Simulation summary

[r2SCAN meta-GGA] CoCuO4Sr2 (Pmmm): atomic volume = 13.3 Å3/atom